First-principles data

At the MEAM (force field) level, Al₂NiCo [Cmmm, No. 65] (+1% biaxial strain in the (001) plane, other dimensions held) (remark: doubtful: it relaxed to a cell whose proportions differ from the given one's by over 8%) shows a ΔE vs. the undeformed cell of 2.479 meV/atom and a half-trace of the in-plane stress tensor (compression negative) of 3.238 GPa.
At the DFT (PBE) level, Ti₂LaNaO₆ [Amm2, No. 38] (+5.4% shear strain between [010] and [001]) shows a ΔE vs. the undeformed cell of 5.733 meV/atom.
At the SevenNet-0 (machine-learned potential) level, BaSrSnTiO6 [Pmmm] (+1.5% uniaxial strain along [001], other dimensions held) shows a ΔE vs. the undeformed cell of 2.567 meV/atom and a uniaxial stress (tension positive) of 4.050 GPa.
According to DFT (PBE), NiCoSi₄ [C2/m, No. 12] (-3% biaxial strain in the (010) plane) (remark: doubtful) has a ΔE vs. the undeformed cell of 25.27 meV/atom.
According to MACE-MPA-0 (machine-learned potential), NiCoF₄ [Cmmm, No. 65] (+3.6% biaxial strain in the (001) plane) has a ΔE vs. the undeformed cell of 12.61 meV/atom and a half-trace of the in-plane stress tensor (compression negative) of 4.411 GPa.
At the PET-OMat-S (machine-learned potential) level, Al₆NbTi [Cmmm, No. 65] (-1.5% uniaxial strain along [100], other dimensions held) shows a ΔE vs. the undeformed cell of 3.067 meV/atom and a uniaxial stress (tension positive) of -4.240 GPa.
At the LAK level, Nb6WC2N5 [P3m1] (+1.5% biaxial strain in the (0001) plane) (remark: doubtful: it includes the strain energy of another functional's geometry) shows a ΔE vs. the undeformed cell of -20.00 meV/atom.
According to SevenNet-0 (machine-learned potential), α-Si₃N₄ (+1.5% shear strain between [11-20] and [0001]) has a ΔE vs. the undeformed cell of 0.864 meV/atom and a shear stress τ of 1.727 GPa.
According to revPBE, tetragonal TiPbO₃ (+0.8% uniaxial strain along [001]) has a ΔE vs. the undeformed cell of -0.003 meV/atom and a uniaxial stress (tension positive) of 0.271 GPa.
According to DFT (PBE), ScB₂N₃ [Cm, No. 8] (+1.5% biaxial strain in the (001) plane, other dimensions held) has a ΔE vs. the undeformed cell of 5.025 meV/atom and a half-trace of the in-plane stress tensor (compression negative) of 6.289 GPa.
According to SevenNet-l3i5 (machine-learned potential), GaAlNP [Pmm2] (-2% biaxial strain in the (001) plane) has a ΔE vs. the undeformed cell of 3.612 meV/atom and a half-trace of the in-plane stress tensor (compression negative) of -1.939 GPa.
At the DFT (PBE) level, Al₃NPAs [P3m1, No. 156] (-2.4% biaxial strain in the (0001) plane) shows a ΔE vs. the undeformed cell of 11.46 meV/atom and a half-trace of the in-plane stress tensor (compression negative) of -4.307 GPa.
At the PET-MAD-S 1.6+D3(BJ) (machine-learned potential) level, Zr₂LaNaO₆ [I-42m, No. 121] (+2% biaxial strain in the (001) plane) shows a ΔE vs. the undeformed cell of 9.572 meV/atom and a half-trace of the in-plane stress tensor (compression negative) of 5.520 GPa.
At the DFT (PBE) level, paraelectric SnPS₃ (+1.5% biaxial strain in the (001) plane) shows a ΔE vs. the undeformed cell of 0.898 meV/atom and a half-trace of the in-plane stress tensor (compression negative) of 0.416 GPa.
At the SevenNet-l3i5 (machine-learned potential) level, AlCuTi₂ [Pmmm, No. 47] (+1.5% shear strain between [001] and [100]) shows a ΔE vs. the undeformed cell of 0.296 meV/atom and a shear stress τ of 0.418 GPa.
According to MEAM (force field), rock-salt TiN [Fm-3m] (+1.5% uniaxial strain along [001]) has a ΔE vs. the undeformed cell of 3.881 meV/atom and a uniaxial stress (tension positive) of 8.526 GPa.